r2SCAN meta-GGA run on TiGe2O6 [C2/c] finished: hole Fröhlich polaron binding energy = 337 meV, electron Fröhlich polaron binding energy = 271 meV
r2SCAN meta-GGA run on cubic Al3 As4 In1 [#215] finished: hole Fröhlich polaron binding energy = 14 meV, electron Fröhlich polaron binding energy = 13 meV
r2SCAN meta-GGA run on trigonal Al1 Ga1 N2 [#156] finished: hole Fröhlich polaron binding energy = 140 meV, electron Fröhlich polaron binding energy = 57 meV
r2SCAN meta-GGA run on SrZn2O3 [Immm] finished: hole Fröhlich polaron binding energy = 220 meV, electron Fröhlich polaron binding energy = 94 meV
r2SCAN meta-GGA run on tetragonal Ge1 Te2 [#122] finished: hole Fröhlich polaron binding energy = 6 meV, electron Fröhlich polaron binding energy = 6 meV
r2SCAN meta-GGA run on tetragonal As2 Ba1 Si2 [#105] finished: hole Fröhlich polaron binding energy = 8 meV, electron Fröhlich polaron binding energy = 14 meV
r2SCAN meta-GGA run on BeSiP2 [I-42d] finished: hole Fröhlich polaron binding energy = 10 meV, electron Fröhlich polaron binding energy = 8 meV
r2SCAN meta-GGA run on cubic Pb7 Sn1 Te8 [#225] finished: hole Fröhlich polaron binding energy = 5 meV, electron Fröhlich polaron binding energy = 7 meV
r2SCAN meta-GGA run on HfSe3 [P21/m] finished: hole Fröhlich polaron binding energy = 12 meV, electron Fröhlich polaron binding energy = 16 meV
r2SCAN meta-GGA run on orthorhombic Ge2 Li1 N3 [#36] finished: hole Fröhlich polaron binding energy = 172 meV, electron Fröhlich polaron binding energy = 61 meV
r2SCAN meta-GGA run on Li2In2SiS6 [Cc] finished: hole Fröhlich polaron binding energy = 79 meV, electron Fröhlich polaron binding energy = 47 meV
r2SCAN meta-GGA run on monoclinic Al7 B1 N8 [#8] finished: hole Fröhlich polaron binding energy = 193 meV, electron Fröhlich polaron binding energy = 103 meV
r2SCAN meta-GGA run on orthorhombic Al1 In1 N2 [#33] finished: hole Fröhlich polaron binding energy = 121 meV, electron Fröhlich polaron binding energy = 43 meV
r2SCAN meta-GGA run on MgZn3S4 [I-42m] finished: hole Fröhlich polaron binding energy = 57 meV, electron Fröhlich polaron binding energy = 28 meV
r2SCAN meta-GGA run on monoclinic Ag2 Cd1 S2 Se2 Sn1 [#5] finished: hole Fröhlich polaron binding energy = 17 meV, electron Fröhlich polaron binding energy = 6 meV
r2SCAN meta-GGA run on scheelite-type YVO4 finished: hole Fröhlich polaron binding energy = 258 meV, electron Fröhlich polaron binding energy = 292 meV
r2SCAN meta-GGA run on monoclinic N1 Sb1 Sr2 Zn1 [#11] finished: hole Fröhlich polaron binding energy = 26 meV, electron Fröhlich polaron binding energy = 37 meV
r2SCAN meta-GGA run on cubic Al1 In7 P8 [#216] finished: hole Fröhlich polaron binding energy = 15 meV, electron Fröhlich polaron binding energy = 6 meV
r2SCAN meta-GGA run on rhombohedral Al1 As1 Cd1 Se1 [#160] finished: hole Fröhlich polaron binding energy = 18 meV, electron Fröhlich polaron binding energy = 9 meV
r2SCAN meta-GGA run on rhombohedral Cd1 Mg1 O2 [#166] finished: hole Fröhlich polaron binding energy = 229 meV, electron Fröhlich polaron binding energy = 84 meV
r2SCAN meta-GGA run on rhombohedral Ho1 K1 S2 [#166] finished: hole Fröhlich polaron binding energy = 82 meV, electron Fröhlich polaron binding energy = 71 meV
r2SCAN meta-GGA run on MgZnO2 [Pna21] finished: hole Fröhlich polaron binding energy = 266 meV, electron Fröhlich polaron binding energy = 87 meV
r2SCAN meta-GGA run on orthorhombic Hf2 Mg1 O5 [#63] finished: hole Fröhlich polaron binding energy = 281 meV, electron Fröhlich polaron binding energy = 147 meV
r2SCAN meta-GGA run on BaCu2Se2 [Pnma] finished: hole Fröhlich polaron binding energy = 21 meV, electron Fröhlich polaron binding energy = 13 meV